Crystal, Symmetry, Case, Functional, Remark, Result
amorphous HfO₂ film surface with an areal OH density of 6.7/nm², -, "reaction O-[C3H9Si]* + Hf(NMe2)4 → O-Hf(NMe2)3* + [C3H9Si]NMe2 (Hf(NMe2)4 = tetrakis(dimethylamido)hafnium) at a full inhibitor layer of (diethylamino)trimethylsilane (bound by SiMe3(NEt2) + H* → SiC3H9* + C4H11N; 2.5 per nm²), cell footprint 1.19 nm², gas pressure set to 10 Pa", transition-state theory on HSE06-D3(BJ)//r2SCAN+rVV10, not checked against measurements; an unconfirmed saddle; one patch of a glass that a learned potential made; other bonds change too; with estimated vibrations, "log10(net TOF / s⁻¹) at 150 °C, without competing reactions -20.4; log10(net TOF / s⁻¹) at 250 °C, without competing reactions -17.9; log10(net TOF / s⁻¹) at 350 °C, without competing reactions -16.3"
ordered Hf₀.₅Zr₀.₅O₂, "Cmmm, No. 65", Sb-for-Zr substitution, r2SCAN with HSE06 band edges, the host's gap may be too narrow; this method missed its lab check, charge-state transition level (+1/-1) referenced to the VBM 3.42 eV; charge-state transition level (+1/-1) under the CBM 1.88 eV
the reaction CH3CH2C(O)CCHCHCH* + O* → CH3CH2C(O)CCHCHC* + OH* on Co(0001), -, -, r2SCAN+rVV10//rev-vdW-DF2, not checked against measurements; its magnetic state may differ from rev-vdW-DF2's, reaction energy with each species adsorbed separately 0.08 eV
aqueous cleavage of the Si-Cl bond of Si(OSiH3)(OH)2-Cl (a cluster model of SiO2 with leftover Cl) by acid hydrolysis with H3O⁺, -, "associative pathway, 3 additional explicit waters, etchant concentration 1 mol/L", LC-ωPBE-D3(BJ)/SMD//B3LYP-D4, "this method missed its lab check; probably too high, as the hydronium must stay beside the bond", "relative Gibbs energy of the pre-reactive complex (25 °C, separated reactants as zero) 33.9 kJ/mol; ΔG of TS1 for Si-O bond formation at 25 °C with respect to the separate reactants 63.9 kJ/mol; ΔG of the adduct intermediate with respect to the separate reactants at 25 °C 63.9 kJ/mol; ΔG(separated reactants → TS2) for Si–Cl bond cleavage with transfer of hydrogen at 25 °C 64.4 kJ/mol; ΔG_PC relative to isolated reactants (T = 25 °C) 36.3 kJ/mol"